Within DFT (PBEsol), Ti2Fe4GeSi (P4/mmm) is found to have a net magnetic moment μ of 0.0 μB per atom. Within r2SCAN meta-GGA, NaSr5Zn6O12 (Pm) is found to have a volumetric mass density of 5.34 g/cm³, an energy relative to the most stable decomposition products of 33 meV/atom, a cohesive energy (E$_{coh}$) of 4.33 eV atom⁻¹ and a DOS at the Fermi level of 0.25 per eV per atom. Within r2SCAN+rVV10, hexagonal CsSc$_{12}$Te$_{15}$ (P$\bar{6}$2m, No. 189) is found to have a modulus of rigidity (G) of 15 GPa and an E-modulus of 38 GPa. Within r2SCAN meta-GGA, the monoclinic Sc$_2$Ir$_3$Al$_9$(110) surface (C2/c, No. 15) is found to have a surface energy per unit area of 1.9 J/m².